Calculated properties

Task: estimate the transition-state theory on RPBE//r2SCAN+rVV10 result for the reaction PH2C(CH3)3(g) → PHC(CH3)3* + H* (dissociative adsorption) at neighbouring atoms of two dimers in one row (bare Si and bare Si) on clean Si(001)-2×1 (2.36 nm² cell) (remark: r2SCAN+rVV10 missed its lab check on barriers; the path was followed in a higher electronic state).
Answer: log10 of the rate constant of crossing the barrier in s⁻¹ (from the adsorbed state, 400 °C) 10.2, log10 of the rate constant of crossing the barrier in s⁻¹ (from the adsorbed state, 600 °C) 10.9, log10 of the rate constant of crossing the barrier in s⁻¹ (from the adsorbed state, 800 °C) 11.3 and log10 of the rate constant of crossing the barrier in s⁻¹ (from the adsorbed state, 1000 °C) 11.6

Task: estimate the transition-state theory on HSE06-D3(BJ)//r2SCAN+rVV10 result for the reaction O-AlEt2* → O-Al(CH2CH2)* + C2H6 (hydrogen transfer between ligands; following O-H* + AlEt3 → O-AlEt2* + C2H6; the grafted Al is bonded to one O and one OH of the surface) on OH-terminated α-cristobalite SiO2(101), 4.9 single SiOH/nm² (periodic surface cell, 1.63 nm²) (remark: not checked against measurements; a lower path may exist).
Answer: log10 of the rate constant of crossing the barrier in s⁻¹ (100 °C) -26.5, log10 of the rate constant of crossing the barrier in s⁻¹ (200 °C) -18.1, log10 of the rate constant of crossing the barrier in s⁻¹ (300 °C) -12.7 and log10 of the rate constant of crossing the barrier in s⁻¹ (400 °C) -8.8